Calculated properties

According to r2SCAN+rVV10, an S vacancy with added 2 H near the interface of amorphous HfO2 on monolayer WS2 (1.5 Å into the monolayer WS2 from interface 1) (remark: one site in one model; shallow levels aren't counted; the passivant doesn't stay bonded at the defect; its depth differs with its charge) has an energetically favored charge state with E_F at the top of the valence band of monolayer WS2 of 2 e and a ground-state defect charge q with ε_F at the monolayer WS2 conduction-band minimum of -1 e.